Simulation summary

We ran HSE06@PBE on HfSiO₄ [Ima2, #46] and found that its calculated band gap is 6.13 eV. In the lab, HfSiO4 (amorphous) shows a band gap of 6.0 eV. When ordered Ge₀.₅Si₀.₅S₂ [I4̄, #82] is calculated with PBE0@PBE, the calculated band gap is 4.15 eV. We ran HSE06 hybrid DFT on cubic perovskite CsPbCl₃ and found that its calculated band gap is 2.92 eV. When B20 RhSi [P213] is calculated with DFT (PBEsol), the calculated band gap is 0.00 eV.